Task: estimate the HSE06 result for a neutral silicon vacancy defect (site 2 of 2) in ordered Sn0.2Ge0.6Si0.2 (Cm) (30-atom supercell).
Answer: N(E) within ~0.4 eV of E_F 0.174 states/eV per atom

Q: What does SCAN+rVV10 give for a neutral phosphorus vacancy defect (next to 3 Ag, 1 Cd and 3 La) in LaAgCdP2 (P3m1) (45-atom supercell, elemental reference states) (remark: doubtful: it includes the strain energy of another functional's geometry)?
A: The defect formation energy is 2.87 eV.

Task: estimate the r²SCAN result for W substituting for Ca in CaY2Al9 (R-3m) (1 in 4).
Answer: lattice constant a 5.526 Å, c-axis lattice parameter 26.76 Å and per-atom volume change ΔV/V_0 -0.753 %

Task: estimate the GGA-PBEsol result for CsRb2Ag3Sb2 (R-3m).
Answer: directional harmonic mean hole mass ⟨1/m_h*⟩⁻¹ 0.589 mₑ, G_Hill 9.92 GPa, VRH Young's modulus 25.46 GPa, second-order elastic constant C11 32.30 GPa, second-order elastic constant C12 11.86 GPa and second-order elastic constant C13 13.39 GPa

Q: What does HSE06 give for selenium at the oxygen position (next to 2 Ge and 1 Sn) in ordered Sn0.5Ge0.5O2 (Cmmm) (substituted fraction x = 1/16) (remark: doubtful: it includes the strain energy of another functional's geometry)?
A: The substitutional energy is 5.24 eV.

Task: estimate the AM05 result for CoRhAs2P2 (Pc) (remark: doubtful: it includes the strain energy of another functional's geometry).
Answer: mixing enthalpy with respect to P21/c RhAsP and P21/c CoAsP 24.82 meV/atom

Task: estimate the r²SCAN result for a neutral calcium vacancy defect in CaMn2NAs (Cmcm) (30-atom supercell).
Answer: average nearest-neighbor outward relaxation at the defect site 0.197 Å and max. displacement of host atoms 0.203 Å

Q: What does GGA-PBEsol give for a neutral O vacancy (next to 2 Co, 1 Fe and 1 Ni) in CoFeNiO4 (Imma) (28-atom cell) (remark: doubtful)?
A: The N(E) within ~0.4 eV of E_F is 0.440 states/eV per atom, the spin polarization ratio near the Fermi energy is -43.57 %, the total spin magnetic moment of the cell is 12 μB and the largest on-site spin moment is 3.280 μB.